Simulation summary

As3 La2 Pd4 Te1 in P-4m2; r2SCAN; formation energy -0.95 eV/atom
Mo1 N3 Ta2 in P-62m; r2SCAN; formation energy -1.05 eV/atom
LaPt2Ag3 in P6/mmm, Y substituting for La, 1 in 6; r2SCAN; lattice constant a 5.429 Å; lattice constant c 4.650 Å; mean distance from the doped site to its 6 nearest neighbours 3.071 Å; change in volume per atom -0.649 %
TiMo2, (110) film, about 11 Å thick; r2SCAN; theoretical band gap 0.00 eV